Calculated properties

With r2SCAN meta-GGA, we obtain for Mn substituting for Fe in VFeF6 in R-3 (1 in 4) a lattice constant a of 5.105 Å, a lattice constant c of 13.51 Å, a mean distance from the doped site to its 6 nearest neighbours of 2.064 Å and a change in volume per atom of 1.147 %.
Calculations on Mg3Cd3S4Te2 in Pm with r2SCAN meta-GGA yield a lattice constant a of 7.310 Å, a lattice constant b of 4.259 Å and a lattice constant c of 10.43 Å.
Calculations on Fe2P-type Pt₂Ge with r2SCAN meta-GGA yield a lattice constant a of 6.721 Å, a lattice constant c of 3.560 Å, a density of 16.55 g/cm³, a mean distance to the nearest neighbour of 2.482 Å and a mean distance from Pt to its 10 nearest neighbours of 2.775 Å. In experiments on it, a = 6.683, c = 3.527 Å (Fe2P type).
With r2SCAN meta-GGA, we obtain for nitrogen replacing oxygen (site 3 of 4) in yttrium scandium titanium oxide (YScTi₂O₇) in C2 (dopant: N, 14.3%) a lattice constant a of 6.607 Å, a lattice constant b of 9.205 Å, a lattice constant c of 5.265 Å, a mean distance from the doped site to its 2 nearest neighbours of 1.905 Å and a change in volume per atom of 2.269 %.
With r2SCAN meta-GGA, we obtain for phosphorus replacing nitrogen in titanium zinc nitride (Ti₃Zn₃N) in Fd-3m (1 out of 4) a lattice constant a of 11.57 Å, a mean distance from the doped site to its 6 nearest neighbours of 2.345 Å and a change in volume per atom of 4.456 %.
With r2SCAN meta-GGA, we obtain for Cu substituting for Nb in A15 Nb3Si in Pm-3n (1 in 24) a lattice constant a of 5.084 Å, a mean distance from the doped site to its 14 nearest neighbours of 2.964 Å and a change in volume per atom of -0.831 %.
Calculations on ZrCu9Zn2 in C2/m with r2SCAN meta-GGA yield a lattice constant a of 8.367 Å, a lattice constant b of 4.831 Å and a lattice constant c of 8.281 Å.
With r2SCAN meta-GGA, we obtain for Sr substituting for Rb in RbMg4Bi3 in P4/mmm (1 in 4) a lattice constant a of 4.781 Å, a lattice constant c of 11.19 Å, a mean distance from the doped site to its 20 nearest neighbours of 4.298 Å and a change in volume per atom of -2.818 %.
With r2SCAN meta-GGA, we obtain for Au₁₃Cu₂ intermetallic in P-1 a lattice constant a of 4.990 Å, a lattice constant b of 7.062 Å, a lattice constant c of 7.574 Å, a density of 17.67 g/cm³, a mean distance to the nearest neighbour of 2.813 Å and a shortest distance between two atoms of 2.807 Å.
Calculations on a nanosheet of vanadium oxytrifluoride (VOF₃) with HSE06 hybrid DFT yield a lattice constant a of 5.166 Å, a lattice constant b of 9.506 Å and a height between the outermost atoms of 4.202 Å.
Calculations on sodium lanthanum thallium iodide (NaLaTl₂I₆) in R3 with HSE06 hybrid DFT yield a lattice constant a of 8.575 Å and a lattice constant c of 22.00 Å.
With r2SCAN meta-GGA, we obtain for gold replacing mercury (10-fold site) in Ba₃Hg₁₀In intermetallic in C2/m (1 out of 20) a lattice constant a of 16.06 Å, a lattice constant b of 10.04 Å, a lattice constant c of 5.241 Å, a mean distance from the doped site to its 10 nearest neighbours of 3.261 Å and a change in volume per atom of -0.658 %.
With r2SCAN+rVV10, we obtain for CdI2-type silicon disulfide in P-3m1 a lattice constant a of 3.281 Å and a lattice constant c of 5.893 Å.
With DFT (PBEsol), we obtain for Pd₂CuSn₄ intermetallic in C2/m a lattice constant a of 7.423 Å, a lattice constant b of 4.284 Å, a lattice constant c of 9.339 Å, a density of 8.713 g/cm³, a mean distance to the nearest neighbour of 2.656 Å and a mean distance from Cu to its 8 nearest neighbours of 2.716 Å.
With r2SCAN meta-GGA, we obtain for cobalt replacing manganese in lanthanum manganese platinum silicide (La₂MnPt₄Si₃) in P-4m2 (1 out of 4) (remark: not the ground state) a lattice constant a of 4.298 Å, a lattice constant c of 10.04 Å, a mean distance from the doped site to its 4 nearest neighbours of 2.494 Å and a change in volume per atom of -0.484 %.
With DFT (PBEsol), we obtain for Ru7Co in P-6m2 a lattice constant a of 2.678 Å and a lattice constant c of 16.75 Å.